Calculated properties

bare Mo(110), reaction F* + BF2* → BF3 (ligand's removal by a reducing agent's fragment; following BF3 → BF2* + F*; the grafted B is bonded to two Mo of the surface), 1.12 nm² cell by r2SCAN+rVV10 (remark: not checked against measurements) → reaction energy (to the separated products) 0.85 eV, reaction energy (to the adsorbed products, before desorption) -0.04 eV, desorption energy of the gaseous product 0.89 eV
the reaction Ta(CH3)3Cl2* + H* → Ta(CH3)2Cl2* + CH4* on Si-terminated TaSi2(10-12) by optB88-vdW//rev-vdW-DF2 (remark: the same calculation in rev-vdW-DF2 missed its lab check) → activation barrier from the separately adsorbed reactants 0.77 eV